Calculated properties

At the ωB97M-V//ωB97X-D3(BJ) level, the reactant complex of the gas-phase abstraction Co(tmeda)Cl2 + Cl → Co(CH3N(CH3)CH2CHN(CH3)CH3)Cl2 + HCl (triplet; tmeda: tetramethylethylenediamine) (remark: not checked against measurements) shows an enthalpy change from the free reactants at 298 K of -91.1 kJ/mol.

According to r2SCAN ΔSCF on r2SCAN+rVV10 geometries, an O atom (in a molecule with no bond to the surface; bonded to C; accepting an H bond from O) of intact adsorbed EtCOOH on (101) surface of α-cristobalite SiO2 bearing 2.4 trimethylsiloxy and 2.4 OH groups per square nanometer (coverage 0.61 per nm²) (remark: its lab check passed, but had no case like this; one of several forms of this termination; at best metastable, as a reacted form is lower) has a binding energy Eb of the oxygen 1s level with respect to the vacuum level of the surface without adsorbates (calibrated to one measured line) of 537.02 eV, an O 1s chemical shift referenced to the substrate's own O 1s line of -0.25 eV, a ΔBE_initial(O 1s) vs. substrate peak of -0.20 eV and a ΔBE_final(O 1s) vs. substrate peak of -0.05 eV.

According to PW6B95-D3(BJ)//ωB97X-D3(BJ), the gas-phase reaction VOCl3 + HI → VOCl2I + HCl (remark: the same calculation in ωB97M-V missed its lab check on activation energies) has an activation enthalpy at 298 K relative to the separated reactants on the singlet surface of 61.4 kJ/mol.

At the ωB97M-V/SMD//B3LYP-D4 level, the aqueous oxidation of the Ge-Sn bond of GeH2(OH)-SnH3 (a cluster model of GeSn) by peracetic acid (3 further explicit waters, etchant at 1 mol/L, one-step oxidation) (remark: this method missed its lab check) shows a log10 k (Eyring, per bond, k in s⁻¹, 25 °C, 1 M etchant) of -7.2 and a per-bond log_10(k_TST/L mol⁻¹ s⁻¹) at 25 °C in the dilute limit of -7.2.

According to HSE06, a complex of Mn at the Ga position and O at the N position in wurtzite gallium(III) nitride (space group #186) (charge +1, spin 2, about Cs symmetry, nucleus: Mn with 3 N at 1.93 to 1.94 Å and 1 O at 2.15 Å, part of the defect and with the most spin) (remark: transition-metal guests' couplings missed their lab check; the orbital term is left out, and may be large) has an A_iso(⁵⁵Mn) of -67.7 MHz and a dipolar part T of the ⁵⁵Mn hyperfine interaction (A∥ = a_iso + 2T) of 22.2 MHz.

At the RPBE//rev-vdW-DF2 level, the C54-TiSi2(111) surface step SiH3Cl(a) → SiH3(a) + Cl(a) (Si-terminated, 3.7 N(CH3)2/nm² preadsorbed) (1.36 nm² cell) (remark: the layer rearranges into a higher form than its reference, and a lower one may exist) shows an activation energy of the reverse reaction from the separately adsorbed products of 0.82 eV, an apparent activation energy relative to the gas-phase reactant of 1.48 eV and a TS energy shift, covered minus clean surface, gas-referenced of 0.85 eV.

According to r2SCAN, an O vacancy with added F near the interface of amorphous Al2O3 on β-Ga2O3(-201) (1.4 Å into the amorphous Al2O3 from interface 1) (remark: one site in one model; shallow levels aren't counted) has a stable charge across the gap of β-Ga2O3 of 1 e.

At the PBE0-D3(BJ)/SMD//B3LYP-D4 level, the aqueous cleavage of the Ga-O bond of Ga(OH)2(H2O)-OZn(OH)(H2O)2 (a cluster model of an oxide of In, Ga, Zn or Sn, such as IGZO or ITO) by HF with H3O⁺ (3 further explicit waters, etchant at 1 mol/L, its parts already together, a path on which the metal first binds the new group) (remark: this method missed its lab check; the metal has fewer neighbors than in many solids, so may react far more easily than its film; the metal may hold too few waters; ωB97M-V's barriers on metals are below measured ones; forms with a further bridge, which can be much lower, were left out) shows a maximum Gibbs energy rise from the reactants or any minimum to a later transition state at 25 °C of 46.7 kJ/mol and a log10 of the pseudo-first-order Eyring rate constant per bond in s⁻¹ at 25 °C and 1 mol/L preassociated etchant of 4.6.